- elementary step cyclo[CCCH2CHCCHCH2CH]* → cyclo[CCCHCH2CHCCHCH]* + H* on the Pt(111) surface: harmonic transition-state theory on RPBE//rev-vdW-DF2 log10 of the forward rate constant in s⁻¹ (200 °C) 3.2, log10 of the forward rate constant in s⁻¹ (300 °C) 5.0, log10 of the forward rate constant in s⁻¹ (400 °C) 6.3, log10 of the backward rate constant in s⁻¹ (300 °C, per site at unit coverages) 5.3
- gas-phase ligand exchange Cu(hfac)(cod) + AlH3 → CuH(cod) + AlH2(hfac), cod: 1,5-cyclooctadiene, hfac: hexafluoroacetylacetonate: ωB97M-V//ωB97X-D3(BJ) (remark: not checked against measurements) reaction enthalpy at 298 K -59.5 kJ/mol, Gibbs energy of reaction at 100 °C and 1 bar -72.5 kJ/mol, Gibbs energy of reaction at 200 °C and 1 bar -76.7 kJ/mol, Gibbs energy of reaction at 300 °C and 1 bar -81.1 kJ/mol, Gibbs energy of reaction at 400 °C and 1 bar -85.6 kJ/mol
- InGaZnO4 (R3m) with V on 11.1% of the Zn sites (1.4×10²¹ cm⁻³), crystal with Ga and Zn in separate layers, periodic array of neutral dopants, at the undoped r2SCAN lattice, no spin-orbit coupling: DFT (r2SCAN) (remark: not checked against measurements) magnetic moment per dopant 2 μB, magnetic moment on V 1.84 μB, magnetic moment on V's neighbors -0.01 μB
- a-InZnO (In:Zn = 2:1), Zn atom (bonded to 4 O; 3.05 Å from the defect) at an O vacancy (charge 0; the missing O was bonded to 3 In; nearest metals In at 1.9 Å, In at 2.0 Å, In at 2.5 Å, Zn at 3.0 Å and Zn at 3.1 Å): DFT (r2SCAN) (remark: not checked against measurements; a learned potential made the glass; with the core hole its sign may differ) initial-state Zn 1s binding-energy shift (relative to its element's mean in the defect-free film) -0.25 eV, initial-state Zn 1s binding-energy shift (relative to the same atom without the defect) 0.05 eV